Calculated properties

formula & symmetry & system & method & electron affinity (EA) [eV] \\
\hline
Ba1 O3 Zr1 (100) & I4/mcm, #140 & 9.0 Å thick film & r²SCAN+D3(BJ)-ATM & 2.05 \\